molybdenum by r2SCAN meta-GGA → net magnetization 0.0 μB/atom
AuCu16La15O48 [Cm] by r2SCAN+U → net magnetization 0.0 μB/atom
NaBiS2 [R-3m] by r2SCAN meta-GGA → net magnetization 0.0 μB/atom
Sc6Zr2WC8 [C2/m] by r2SCAN meta-GGA → net magnetization 0.0 μB/atom